DFT results

| Crystal | Space group | System | Method | Remark | Result | expt. |
|---|---|---|---|---|---|---|
| trigonal TaNbCN | P3m1, #156 | -3.6% equibiaxial strain in (101̄0) | PET-MAD-S 1.6 (machine-learned potential) | without LO-TO splitting | top zone-centre optical mode 688 cm-1 | - |
| cubic Mo₂Fe₂₁C₆ | Fm3̄m, #225 | - | DFT (PBE) | - | lattice parameter along the a axis 10.46 Å | a = 10.63 Å (Cr23C6 type) |
| AlB2-type ZrB2 | P6/mmm | - | DFT (PBEsol) | - | incompressibility 251 GPa | bulk modulus 218 GPa |
| orthorhombic In₃P₂As | Pmm2, #25 | - | PET-OMat-S+D3(BJ) (machine-learned potential) | - | min. optical phonon freq. at Γ (imag. as negative) 41.61 cm-1 | - |